Computed values

Zn2SnGeN4 in Pmn2_1, No. 31 was studied in r2SCANh, where its average volume per atom equals 12.2 Å^3/atom.